La2PtPd5 [Pbam], neutral La-on-Pd antisite (site 1 of 3), 32-atom cell
functional: rev-vdW-DF2
electronic DOS in a window of about ±0.4 eV centered on the Fermi energy: 0.273 states/eV per atom

HfTiNi [Pnma, orthorhombic]
functional: r²SCAN+rVV10
electronic DOS in a window of about ±0.4 eV centered on the Fermi energy: 0.816 states/eV per atom

LaZnAl [Imm2], neutral La vacancy (site 2 of 2), 24-atom cell
functional: HSE
remark: doubtful: the average over energy may be far from the value at the Fermi level itself, and can even change the other way
electronic DOS in a window of about ±0.4 eV centered on the Fermi energy: 0.420 states/eV per atom

Cu3AlTe4 [P-43m, cubic], gallium substituting for aluminum, on 1 of 4 sublattice sites
functional: r²SCAN
electronic DOS in a window of about ±0.4 eV centered on the Fermi energy: 0.493 states/eV per atom

Sc6SbAs3S2 [P-1], W substituting for Sc (next to 3 As, 2 S and 1 Sb), 1 in 18
functional: BEEF-vdW
electronic DOS in a window of about ±0.4 eV centered on the Fermi energy: 0.369 states/eV per atom

Y2TeSe [R3m, rhombohedral], chlorine substituting for selenium, on 1 of 7 sublattice sites
functional: HSE
electronic DOS in a window of about ±0.4 eV centered on the Fermi energy: 0.372 states/eV per atom

Ti3MoRu2 [P4/mmm, tetragonal]
functional: MS0
electronic DOS in a window of about ±0.4 eV centered on the Fermi energy: 0.651 states/eV per atom

BaMg2LaCo [P4/mmm, tetragonal], neutral lanthanum antisite on the magnesium site, cell size N_atoms = 30
functional: vdW-DF-cx
electronic DOS in a window of about ±0.4 eV centered on the Fermi energy: 0.771 states/eV per atom

TbIrSi3 [I4mm]
functional: r²SCAN
electronic DOS in a window of about ±0.4 eV centered on the Fermi energy: 0.628 states/eV per atom
spin polarization P close to the Fermi level: -57.56 %
highest spin moment of any atom: 5.949 μ_B

LaSnBi2 [C2/m, monoclinic]
functional: r²SCAN
electronic DOS in a window of about ±0.4 eV centered on the Fermi energy: 0.603 states/eV per atom

TiNbMo2 [Fm-3m, cubic], neutral titanium vacancy, cell size N_atoms = 32
functional: SG4
electronic DOS in a window of about ±0.4 eV centered on the Fermi energy: 1.069 states/eV per atom

MgYAu2 [P4/mmm, tetragonal]
functional: r²SCAN
electronic DOS in a window of about ±0.4 eV centered on the Fermi energy: 0.465 states/eV per atom

BaFe2Al9 [P6/mmm, hexagonal], manganese substituting for iron, Mn doping level: 16.7%
functional: WC
electronic DOS in a window of about ±0.4 eV centered on the Fermi energy: 0.560 states/eV per atom
spin polarization P close to the Fermi level: -11.26 %
total spin moment per cell: 2.236 μ_B
highest spin moment of any atom: 1.275 μ_B

WMoRu5Co [Amm2, orthorhombic], neutral tungsten antisite on the molybdenum site, cell size N_atoms = 32
functional: GGA-PBEsol
electronic DOS in a window of about ±0.4 eV centered on the Fermi energy: 0.906 states/eV per atom

Zr3TiTe8 [C2/m, monoclinic], neutral tellurium vacancy (site 1 of 4), cell size N_atoms = 24
functional: r²SCAN+D3(BJ)
electronic DOS in a window of about ±0.4 eV centered on the Fermi energy: 0.458 states/eV per atom

Nb5Si2P [Fmmm, orthorhombic]
functional: SOGGA
electronic DOS in a window of about ±0.4 eV centered on the Fermi energy: 0.523 states/eV per atom

TiTaIr2 [P4/mmm, tetragonal], niobium substituting for tantalum, on 1 of 8 sublattice sites
functional: r²SCAN+D3(BJ)
electronic DOS in a window of about ±0.4 eV centered on the Fermi energy: 0.504 states/eV per atom

Sc3GeN [Cmcm], Bi substituting for Sc (14-fold site), 1 in 18
functional: GGA-PBEsol
electronic DOS in a window of about ±0.4 eV centered on the Fermi energy: 0.672 states/eV per atom

Cu3AsS4 [P-43m], Pd substituting for Cu, 16.7% Pd
functional: HISS
electronic DOS in a window of about ±0.4 eV centered on the Fermi energy: 0.156 states/eV per atom

ZnGeH6 [R-3, rhombohedral], copper substituting for zinc, on 1 of 4 sublattice sites
functional: GGA-PBEsol
electronic DOS in a window of about ±0.4 eV centered on the Fermi energy: 0.087 states/eV per atom

Ta3Nb4Co6 [R-3m, rhombohedral]
functional: r²SCAN
electronic DOS in a window of about ±0.4 eV centered on the Fermi energy: 0.971 states/eV per atom
G_VRH: 113.8 GPa
isotropic Young's modulus in the Voigt–Reuss–Hill (VRH) scheme: 293.8 GPa
elastic stiffness c11: 409.7 GPa
elastic stiffness c12: 128.6 GPa
elastic stiffness c13: 158.2 GPa

LaPd4Sn2 [P4_2/mnm, tetragonal]
functional: HSE
electronic DOS in a window of about ±0.4 eV centered on the Fermi energy: 0.451 states/eV per atom

Ti3Ru2 [P4/mmm, tetragonal], neutral titanium vacancy (site 4 of 4), cell size N_atoms = 40
functional: BEEF-vdW
electronic DOS in a window of about ±0.4 eV centered on the Fermi energy: 0.590 states/eV per atom

Ti2TaW2N5 [P3m1, trigonal], neutral tantalum vacancy, cell size N_atoms = 40
functional: HSE
electronic DOS in a window of about ±0.4 eV centered on the Fermi energy: 0.292 states/eV per atom

MgLaSn [I4/mmm, tetragonal], neutral oxygen in an interstitial position, cell size N_atoms = 30
functional: r²SCAN
remark: doubtful: the average over energy may be far from the value at the Fermi level itself, and can even change the other way
electronic DOS in a window of about ±0.4 eV centered on the Fermi energy: 0.417 states/eV per atom

Sc3Ni4Ge4 [Immm, orthorhombic], neutral nickel antisite on the germanium site (9-fold site), cell size N_atoms = 33
functional: r²SCAN+rVV10
remark: doubtful: the average over energy may be far from the value at the Fermi level itself, and can even change the other way
electronic DOS in a window of about ±0.4 eV centered on the Fermi energy: 0.548 states/eV per atom

MgAu14Cu [P4/mmm, tetragonal]
functional: r²SCAN
electronic DOS in a window of about ±0.4 eV centered on the Fermi energy: 0.280 states/eV per atom

Y8Pt3PSe4 [R-3m, rhombohedral], neutral phosphorus antisite on the platinum site, cell size N_atoms = 32
functional: GGA-PBEsol
electronic DOS in a window of about ±0.4 eV centered on the Fermi energy: 0.591 states/eV per atom

Ge2Si13C [Cm, monoclinic], neutral silicon vacancy (site 6 of 13), cell size N_atoms = 32
functional: r²SCAN
electronic DOS in a window of about ±0.4 eV centered on the Fermi energy: 0.159 states/eV per atom

Co2Ni6SiGe3 [Pm, monoclinic]
functional: LDA
electronic DOS in a window of about ±0.4 eV centered on the Fermi energy: 0.621 states/eV per atom

Ca2FeN2 [C2/m, monoclinic]
functional: optB88-vdW
remark: not the ground state
electronic DOS in a window of about ±0.4 eV centered on the Fermi energy: 0.355 states/eV per atom
spin polarization P close to the Fermi level: -4.80 %
highest spin moment of any atom: 1.570 μ_B

L12 TiRh3
functional: LDA (VWN)
electronic DOS in a window of about ±0.4 eV centered on the Fermi energy: 0.928 states/eV per atom